Calculated properties

formula & space group & system & functional & remark & formation energy relative to that of off-center Cl on Ti's site [eV] \\
\hline
Al$_3$Ti & I4/mmm & Cl on Al's site near Al on Ti's site, TiAl3 prototype, Pearson symbol tI8 & PBEsol & not checked against measurements & -0.15 \\